Calculated properties

Crystal; Symmetry; Theory; Remark; Energy of formation [eV/atom]
A15 Ti3Pd; -; PET-OMAD-S (machine-learned potential); -; -0.38
cubic Cu6MgAl; Fm-3m, #225; mBEEF; -; -0.17
rhombohedral Hf2CdC; R-3m, #166; HSE06; -; -0.66
Ga4Al2PSb5; P3m1; vdW-DF-cx; -; -0.14
monoclinic LaInGe; C2/m, #12; mBEEF; doubtful: it includes the strain energy of another functional's geometry; -0.65
Hf3ZrSe8; P2/m; r2SCAN; -; -1.42
tetragonal Mg4Cu4AsP3; I4mm, #107; r2SCAN; -; -0.47
Sc2SbTe; P4/mmm; PET-OMAD-S (machine-learned potential); -; -1.13
rhombohedral Ta2AlC; R3m, #160; HSE06; -; -0.65
rhombohedral In2Ga3AsBi4; R3m, #160; LDA; -; 0.02
Ge2BiAsSe5; Cm; PET-OMat-S (machine-learned potential); -; -0.19
Sr4GeSeI2; P2/m; AM05; -; -1.38